Simulation summary

SevenNet-0+D3(BJ) (machine-learned potential) predicts that monoclinic AuNO2F6 [#10] (at 2 GPa) has a cell volume per atom of 13 A^3/atom.